Calculated properties

[HSE] Sn3As2P (C2/m) (remark: doubtful: it includes the strain energy of another functional's geometry): mixing enthalpy with respect to C2/m SnP and C2/m SnAs = 1.159 meV per atom